Computed values

We ran r2SCAN meta-GGA on an O atom (bonded to 2 Ga and 1 Zn; to 2 Ga and 2 Zn without the defect; 3.68 Å from the defect) at an O vacancy (charge 0; the missing O was bonded to 2 In, 1 Ga and 1 Zn; nearest metals In at 2.1 Å, Zn at 2.2 Å, In at 2.3 Å, Ga at 2.4 Å and Zn at 3.3 Å) in am-InGaZnO₄ (remark: not checked against measurements; a learned potential made the glass; with the core hole its sign may differ) and found that its initial-state ΔBE(O 1s) vs. the O mean in the defect-free film is -0.30 eV and its O 1s binding energy shift in the initial-state approximation, relative to the same atom without the defect is -0.24 eV.